Computed values

formula & symmetry & case & functional & remark & Q_vac (equilibrium, from the most stable site) [eV] \\
\hline
W & Pm-3n, #223 & solute Zr atoms & PBEsol on r2SCAN geometries & the same calculation in r2SCAN missed its lab check on differences between solutes & 6.68 \\